{"formula": "A15 Ti3Ir", "sg": "Pm-3n", "case": "neutral point defect Vac(Ti), 32-site supercell, μ_Ir at the Ir-rich limit", "xc": "DFT (r2SCAN)", "formation energy [eV]": 1.54}
{"formula": "CdSn5O6", "sg": "Pmm2", "xc": "optB86b-vdW", "electronic DOS in a window of about ±0.4 eV centered on the Fermi energy [states/eV per atom]": 0.128}
{"formula": "InTe", "sg": "R3m", "case": "nanosheet, 1-layer", "xc": "hybrid DFT (HSE06)", "ionization potential [eV]": 5.88}
{"formula": "corundum-type Ti2O3", "sg": "R-3c", "xc": "r2SCAN+rVV10", "remark": "doubtful", "electronic DOS in a window of about ±0.4 eV centered on the Fermi energy [states/eV per atom]": 0.418}
{"formula": "CdZnO2", "sg": "R3m", "case": "(11-20) surface, 5.1 Å film", "xc": "DFT (r2SCAN)", "calculated energy gap [eV]": 1.32}
{"formula": "ordered AlP0.5As0.25Sb0.25(11-20) surface", "sg": "R3m", "case": "4.1-Å-thick slab", "xc": "hybrid DFT (HSE06)", "ionization potential [eV]": 6.11}
{"formula": "ordered NiP0.5As0.5", "sg": "P-6m2", "xc": "DFT (PBEsol)", "elastic tensor component C13 [GPa]": 116.6, "elastic tensor component C33 [GPa]": 264.6, "elastic tensor component C44 [GPa]": 61.36, "Poisson's ratio (Hill)": 0.349, "aggregate compressional wave velocity V_P [km s⁻¹]": 5.846, "transverse wave speed c_T in a polycrystalline solid [km s⁻¹]": 2.817}
{"formula": "2H-TaS2", "sg": "P63/mmc", "case": "nanosheet, layer count 4", "xc": "PBE+D3(BJ)", "mean nearest-neighbor separation [angstrom]": 2.467, "distance between the outermost atomic planes [angstrom]": 20.76, "mean interlayer d-spacing [angstrom]": 5.873}